First-principles data

HfGeO<sub>4</sub> in P-4m2 by GGA-PBE => electron effective mass 0.23 electron masses
GaAl<sub>2</sub>PAs<sub>2</sub> in I-4m2, at 2 GPa by GGA-PBEsol => electron effective mass 0.33 electron masses
InLiH<sub>2</sub>F<sub>2</sub> in R3m, at 8 GPa by optB88-vdW => electron effective mass 0.49 electron masses
SrIn2P2 in P63/mmc, +3% uniaxial strain along [0001] by GGA-PBEsol => electron effective mass 0.06 electron masses
InAlO<sub>3</sub> in Cm by SCAN => electron effective mass 0.29 electron masses
3R-WS2 in R3m, -2.25% biaxial strain in the (0001) plane by GFN1-xTB (tight binding) => electron effective mass 0.67 electron masses
ScBi<sub>2</sub>GaO<sub>6</sub> in R3 by LAK => electron effective mass 0.60 electron masses
SnGeSe2, sheet, +4% biaxial strain in its plane by GGA-PBEsol => electron effective mass 0.24 electron masses
CuSbC<sub>2</sub>O<sub>6</sub> in R-3 by PBE+U+D3 (remark: doubtful) => electron effective mass 1.59 electron masses
YScInN3 in P3m1, -3% uniaxial strain along [0001] by r²SCAN => electron effective mass 0.51 electron masses
SnMgO2 in P21/m by GGA-PBEsol => electron effective mass 0.64 electron masses
YSc<sub>2</sub>In<sub>2</sub>N<sub>5</sub> in R-3m, +2% uniaxial strain along [1-100], other dimensions held by GGA-PBEsol (remark: doubtful) => electron effective mass 0.57 electron masses
ordered Si<sub>2.5</sub>Ge<sub>0.5</sub>N<sub>4</sub> in Cc, -1% biaxial strain in the (001) plane by GFN1-xTB (tight binding) => electron effective mass 1.15 electron masses
GaAl<sub>5</sub>P<sub>3</sub>As<sub>3</sub> in P3m1, +2% biaxial strain in the (0001) plane, other dimensions held by DFT-LDA => electron effective mass 0.15 electron masses
Pb2HfSnO6 in I4mm, on the lattice of Pb2HfTiO6 by r²SCAN => electron effective mass 0.32 electron masses
Li<sub>2</sub>SnWS<sub>6</sub> in R3 by GGA-PBEsol => electron effective mass 0.28 electron masses
In<sub>2</sub>ScAlN<sub>4</sub> in Cm, on the lattice of In2GaAlN4 by LAK => electron effective mass 0.24 electron masses
ordered InSe<sub>0.5</sub>S<sub>0.5</sub>, 2D form by r²SCAN => electron effective mass 0.23 electron masses
Sr<sub>2</sub>BN<sub>2</sub>Br in R-3m, -2% biaxial strain in the (0001) plane by GGA-PBEsol => electron effective mass 0.36 electron masses
TiO2 in P42/nmc, on the lattice of HfO2 by GGA-PBEsol => electron effective mass 0.69 electron masses; vs lab value: unstrained TiO2 (anatase, I41/amd): electron mass 1 m_e (single crystal)
cubic perovskite CaSnO<sub>3</sub> by GGA-PBE => electron effective mass 0.23 electron masses
ordered In<sub>0.25</sub>Al<sub>0.75</sub>N in P3m1, -2% biaxial strain in the (0001) plane by GGA-PBEsol => electron effective mass 0.31 electron masses
Sc4In3YN8 in Pm, +1.6% biaxial strain in the (001) plane by r²SCAN => electron effective mass 0.47 electron masses
Y<sub>2</sub>TaNbO<sub>8</sub> in P2 by GGA-PBEsol => electron effective mass 2.61 electron masses
Ga<sub>5</sub>AlAs<sub>6</sub> in Cm, -0.8% uniaxial strain along [001] by GGA-PBEsol => electron effective mass 0.04 electron masses
orthorhombic SrCaC2O6 in Pmc21, ε_biax = +0.75% in the (001) plane by DFT-LDA => electron effective mass 1.10 electron masses
Li<sub>8</sub>PbO<sub>6</sub> in R-3, +1.6% uniaxial strain along [0001] by r²SCAN => electron effective mass 0.69 electron masses
double perovskite Ba<sub>2</sub>YNbO<sub>6</sub>, -0.75% uniaxial strain along [111] by GGA-PBE (remark: doubtful) => electron effective mass 0.70 electron masses
GaSc<sub>2</sub>BN<sub>4</sub> in P3m1 by GGA-PBEsol => electron effective mass 0.27 electron masses
ordered Sn<sub>0.5</sub>Si<sub>0.5</sub>O<sub>2</sub> in C2 by GGA-PBE => electron effective mass 0.64 electron masses
Zr<sub>2</sub>N<sub>2</sub>O in I4/mmm by optB86b-vdW (remark: doubtful) => electron effective mass 0.34 electron masses
trigonal W2SSeTe2 in P3m1, ε_biax = -3% in the (0001) plane by DFT-LDA => electron effective mass 0.44 electron masses